{"formula": "InAl6As3Sb4", "sg": "R3m", "xc": "r2SCAN", "mean electron mass [m_e]": 0.12}